DFT results

We ran r2SCAN meta-GGA on an ordered alloy with S on 1 of 16 Ge sites in Ge (Fd-3m) (neutral Ge15S cell of symmetry F-43m) (remark: good to about 1 Å³) and found that its (V_alloy − V_host) per S atom is 5.7 Å^3.